DFT results

With r2SCAN+rVV10, we obtain for KBC7 [P-6m2] a formation energy of -0.12 eV per atom.